The (0 1 0) facet of ZnCdSSe (space group Pm) (6.0 Å thick layer) was studied in Stillinger-Weber (force field), where its surface energy equals 0.91 J/m². The (1 1 0) facet of Ru5V4Sc (space group P4/mmm) (8.5 Å thick layer) was studied in DFT (PBEsol), where its surface energy equals 2.46 J/m².